Simulation summary

r2SCAN predicts that monoclinic KNaO3Ti [C2/c] has a density ρ of 3.07 g/cm3, an energy above the lowest-energy combination of other phases of -18 meV per atom and a cohesion energy of 5.20 eV atom⁻¹.
the Boltzmann equation for a metal (on r2SCAN's electron-phonon coupling, with PBEsol's spin-orbit correction) gives La3Ta2N6 [I4/mmm] an electron MFP at room temperature (r²SCAN, incl. SOC correction if any) of 7.2 nm, an electron-phonon resistivity ρ_e-ph at room temperature of 57.04 micro-ohm cm, a r2SCAN square-wire resistivity ρ (w = 8 nm, T = 300 K, any SOC correction included) of 54.0 micro-ohm cm, a Drude momentum relaxation time of electrons at room temperature in r2SCAN, with any spin-orbit coupling correction included of 11.6 fs, a r2SCAN electrical resistivity anisotropy ratio (max/min, including any SOC correction) of 116.89 and a lowest principal value of ρ_e-ph at room temperature from r2SCAN with any correction for spin-orbit interaction of 38.19 micro-ohm cm.